DFT results

Task: estimate the DFT (PBEsol) result for randomly located nitrogen interstitial defects (N_i) in nickel disilicide (NiSi<sub>2</sub>) (Fm-3m) (12.1 defects per 100 lattice sites) (remark: not fully relaxed).
Answer: DOS at E<sub>F</sub> 0.24 states/(eV atom)

Task: estimate the r²SCAN on PBEsol geometries result for structurally amorphous Pt<sub>2</sub>Al<sub>3</sub> (melted and then quenched) (remark: a learned potential made the glass).
Answer: density of states at the Fermi energy N(E<sub>F</sub>) 0.28 states/(eV atom) and energy above the P-3m1 crystal 0.243 eV/atom

Q: What does DFT (PBEsol) give for Si randomly substituted for Ti in titanium(III) nitride (TiN) (Fm-3m) (defect-to-lattice-site ratio 12.0:100, corresponding to 24% of the titanium positions)?
A: The DOS at E<sub>F</sub> is 0.37 states/(eV atom).

Task: estimate the DFT (PBEsol) result for anti-site disordering in dinickel silicide (Ni<sub>2</sub>Si) (Pnma) (LRO parameter 0.51, ordered = 1, random = 0) (remark: the lattice partly rebuilt itself on relaxing; a cell changed shape, which a film might not allow).
Answer: DOS at E<sub>F</sub> 0.59 states/(eV atom) and total energy per atom referenced to the perfect lattice 0.206 eV atom⁻¹

Q: What does DFT (PBEsol) give for amorphous OsAl (melt-quenched) (remark: a learned potential made the glass)?
A: The density of states at the Fermi energy N(E<sub>F</sub>) is 0.58 states/(eV atom) and the energy above the Pm-3m crystal is 0.302 eV/atom.

Task: estimate the PBEsol on rescaled r²SCAN geometries result for a suspended 0.46 nm diameter [100]-oriented nanowire of scandium trialuminide (Al<sub>3</sub>Sc) (Pm-3m) (modeled as a periodic Al<sub>3</sub>Sc cell of 4 atoms).
Answer: DOS at E<sub>F</sub> 1.38 states/(eV atom)

Q: What does DFT (PBEsol) give for vacancies created by randomly removing N atoms in dimolybdenum nitride (Mo<sub>2</sub>N) (I4<sub>1</sub>/amd) (defect-to-lattice-site ratio 3.1:100, corresponding to 9% of the nitrogen positions) (remark: the perfect host distorts too; even the perfect host changes shape in PBEsol, so it may not keep this structure)?
A: The DOS at E<sub>F</sub> is 0.57 states/(eV atom).

Task: estimate the r²SCAN on PBEsol geometries result for randomly located oxygen interstitial defects (O_i) in rhodium aluminide (RhAl) (Pm-3m) (6.1 defects per 100 lattice sites).
Answer: DOS at E<sub>F</sub> 0.23 states/(eV atom)

Q: What does r²SCAN on PBEsol geometries give for randomly placed interstitial N atoms in Ti (P63/mmc) (3.1 per 100 lattice sites)?
A: The DOS at E<sub>F</sub> is 0.72 states/(eV atom).

Task: estimate the LDA on PBEsol geometries result for vacancies created by randomly removing N atoms in zirconium(III) nitride (ZrN) (Fm-3m) (defect-to-lattice-site ratio 5.8:100, corresponding to 12% of the nitrogen positions).
Answer: DOS at E<sub>F</sub> 0.36 states/(eV atom)

Task: estimate the RPBE on rescaled r²SCAN geometries result for a free-standing (110) slab, 1.16 nm thick, of metallic silver (Ag) (Fm-3m) (8-layer slab).
Answer: DOS at E<sub>F</sub> 0.307 states/(eV atom)

Q: What does r²SCAN on PBEsol geometries give for Ni randomly substituted for Al in nickel monoaluminide (NiAl) (Pm-3m) (defect-to-lattice-site ratio 6.1:100, corresponding to 12% of the aluminum positions)?
A: The DOS at E<sub>F</sub> is 0.50 states/(eV atom).

Q: What does r²SCAN on PBEsol geometries give for Al randomly substituted for Ta in elemental tantalum (Ta) (Im-3m) (6.0 defects per 100 lattice sites)?
A: The DOS at E<sub>F</sub> is 1.1 states/(eV atom).

Task: estimate the r2SCAN meta-GGA result for a free-standing (111) slab, 1.12 nm thick, of ruthenium monoaluminide (RuAl) (Pm-3m) (thickness 13 atomic layers, two Al-terminated surfaces, plus an ordered top-side N adlayer, areal density 6.5 at./nm²) (remark: the adsorbed layer is unstable against desorbing as molecules).
Answer: electronic density of states D(E<sub>F</sub>) per atom of the conducting material 0.745 states/(eV atom)

Task: estimate the PBEsol on rescaled r²SCAN geometries result for a free-standing (110) slab, 1.03 nm thick, of PtAl (P2<sub>1</sub>3) (18 atomic planes, both surfaces truncated at the Al plane 0.65 Å above the next Al/Pt plane).
Answer: DOS at E<sub>F</sub> 0.315 states/(eV atom)

Task: estimate the DFT (PBEsol) result for randomly located nitrogen interstitial defects (N_i) in cobalt monosilicide (CoSi) (P2<sub>1</sub>3) (3.1 defects per 100 lattice sites).
Answer: DOS at E<sub>F</sub> 0.23 states/(eV atom)